Calculated properties

| Crystal | Space group | Method | Mean distance d_avg of the 4 nearest atoms from the Ta site [Å] |
|---|---|---|---|
| TaPtS2Te2 | P2/m, No. 10 | r2SCAN+D3(BJ) | 2.470 |